Within PBEsol on r²SCAN geometries, F on O's site (3.8 Å into the orthorhombic Hf0.5Zr0.5O2 from the electrode's outer plane that the polarization points towards; nearest its centre are F at 0.0 Å, Hf at 2.1 Å and Zr at 2.2 Å) in a stack of TiN(111)/orthorhombic Hf0.5Zr0.5O2/TiN(111) stack with 5.6 additional O atoms per nm² (remark: atoms' shifts narrowly missed their lab check; one small model of the interface; the oxide has a head-to-head domain wall) is found to have an initial-state contribution to the defect-induced O 1s binding-energy shift ΔEB, averaged over 2 atoms at a distance of 2.7 Å from the defect center of 0.08 eV, a defect-induced initial-state O 1s CLS of a single atom at 2.8 Å from the centre of the defect of 0.07 eV, a defect-induced initial-state Zr 3d CLS of a single atom at 3.0 Å from the centre of the defect of -0.04 eV, a defect-induced initial-state O 1s CLS of a single atom at 3.0 Å from the centre of the defect of 0.06 eV, an initial-state contribution to the defect-induced O 1s binding-energy shift ΔEB, averaged over 2 atoms at a distance of 3.3 Å from the defect center of 0.09 eV and a defect-induced initial-state O 1s CLS of a single atom at 3.4 Å from the centre of the defect of 0.05 eV.